Task: estimate the TASK result for interstitial O near the interface of amorphous HfO2 on amorphous InGa3Zn2O8 (0.7 Å into the amorphous HfO2 from interface 1, bonded to 1 O at charge +2, bonded to 2 Hf + 2 Zn at charge -2) (remark: one site in one model; the glass itself may hold the carrier; includes a wider rearrangement of the stack; not converged with the cell's size; its depth differs with its charge; the same calculation in HSE06 missed its lab check).
Answer: Fermi level above the amorphous InGa3Zn2O8 VBM at which charge states +1 and 0 have equal formation energy 0.77 eV

Task: estimate the r2SCAN meta-GGA result for Sn hopping between interstitial positions in tantalum nitride Ta4N3 [I4/mmm] (ordered-vacancy NaCl-type structure).
Answer: QTAIM (Bader) net atomic charge of Sn at the saddle point -0.76 e, magnetic moment of Sn at the transition state 0 μB, defect relaxation volume in the saddle-point configuration 29.8 Å³, shortest Sn-Ta interatomic distance at the saddle point 2.47 Å and shortest Sn-N interatomic distance at the saddle point 2.83 Å

Q: What does r2SCAN meta-GGA give for an O atom (bonded to 2 In and 2 Ga; 3.00 Å from the defect) at interstitial H (charge -1; as H on metal; nearest metals In at 1.8 Å, Ga at 2.5 Å, Ga at 2.8 Å, Ga at 2.9 Å and Ga at 3.0 Å) in amorphous In-Ga-O with In:Ga = 2:1 (remark: such values missed their lab check; a learned potential made the glass; usually not the lowest form at this charge; includes a lasting rearrangement of the glass)?
A: The ¹⁷O quadrupole coupling constant (C_Q) is -2.46 MHz and the ηQ is 0.77.

Task: estimate the r2SCAN on HSE06 geometries result for a defect pair of a Ca substitutional on Hf and a N substitutional on O in monoclinic hafnium oxide (charge -2, spin 1/2, on the O site with 4 Hf at a mean 2.20 Å, about C1 symmetry, nucleus: O with 4 Hf at 2.11 to 2.30 Å, 2.6 Å from the atom with the most spin) (remark: in a test radical the isotropic part was over 25% off the all-electron value).
Answer: ¹⁷O A_iso -13.9 MHz and anisotropic ¹⁷O hyperfine coupling constant b (A∥ = a + 2b) -5.17 MHz

Task: estimate the DFT (PBEsol) result for the band of the Si-O stretch of OH bonded to Hf and Si (one mode per cell) at the reacting site after the step O-HfI3* + NH3 → O-HfI2(NH2)* + HI (earlier: HfI4 binds at O-H and loses I as HI) on alpha-cristobalite SiO2 (101) surface carrying 4.9 × 10¹⁴ single silanols/cm² (1.6 nm² per periodic cell) (remark: such values missed their lab check in r2SCAN+rVV10; another conformer than in r2SCAN+rVV10; the product may have lower forms).
Answer: harmonic vibrational wavenumber ν̃ 804 1/cm

Task: estimate the BEEF-vdW on rev-vdW-DF2 geometries result for an ordered monolayer of the phosphonic acid C6H2F5O3P (R-PO(OH)2 → RPO3H* + ½ H2, R = pentafluorophenyl) on clean Ir(111) (3.14 molecules per square nanometre, with 2 in the computational cell) (remark: this kind of calculation missed its lab check; such changes were mostly too negative).
Answer: work-function modification Δϕ due to the coating -0.70 eV

Q: What does r2SCAN meta-GGA give for a single F-for-O substitution in an amorphous oxide with cation composition In:Ga:Zn = 1:4:1 (at an O site with original bond lengths of 1.82, 2.03 and 2.18 Å (Ga–O) and 2.34 Å (In–O)) (remark: a learned potential made the glass; not checked against measurements; one site in one model)?
A: The Fermi level, counted upwards from the conduction band minimum, at which the ion takes two electrons and parts into a neutral O vacancy and a distant ion (charge +1) is 0.36 eV.

Q: What does r2SCAN meta-GGA give for Pt diffusing by the vacancy mechanism in dinickel silicide [Pnma] (Ni sublattice, paired with V_Ni, lattice parameters b < a < c) (remark: not checked against measurements; activation energies built on it missed their lab check)?
A: The migration energy along [010] is 1.44 eV, the upper bound on the migration barrier within the (100) plane is 1.51 eV, the Em (3D), upper bound is 1.79 eV and the maximum saddle-point energy of the dopant-moving jumps, with the lowest dopant–vacancy pair as zero is 1.12 eV.